First-principles data

Al6C3N2 in R-3m / HSE / calculated min. direct gap 3.27 eV / ρ 3.16 g/cc / ΔE vs. competing phases 56 meV/atom [experiment: density 3.076 g/cm³ (X-ray density, X-ray diffraction)]
NaCl-type TbBi / r²SCAN, with independent particles / imaginary refractive index k of the film at 193 nm 2.15 / film n at 193 nm 1.71